Computed values

| crystal | space group | functional | lowest zone-centre optic mode frequency (negative when imaginary) [1/cm] |
|---|---|---|---|
| MgLaRhGe2 | I-4m2 | PET-OMat-S (machine-learned potential) | 96.46 |
| SnAg2S2Se | Cmc2_1, no. 36 | PET-MAD-S 1.6 (machine-learned potential) | 17.90 |
| Ga2PdRhLa | P4/nmm, no. 129 | PBEsol | 54.44 |
| Al6Au3Co | P3m1, no. 156 | PBEsol | 51.51 |
| Ag2Pd6B | Fm-3m, no. 225 | PBEsol | 69.41 |
| AlBa2SiP | P2_1/m, no. 11 | MACE-MPA-0 (machine-learned potential) | 37.26 |
| MgSr2Sb2 | Cmc2_1, no. 36 | SevenNet-0 (machine-learned potential) | 48.35 |
| ZrY2P3 | I4/mmm, no. 139 | PET-OMat-S (machine-learned potential) | 101.0 |
| SrCu2AsSb | P4/nmm | SevenNet-0 (machine-learned potential) | -35.63 |
| HfCo6Si6 | P6/mmm | PBEsol | -114.8 |
| MgCd4Te5 | R3m | MACE-MPA-0+D3(BJ) (machine-learned potential) | 18.22 |
| Cu2YMg2Ge2 | R-3m, no. 166 | PBEsol | 71.96 |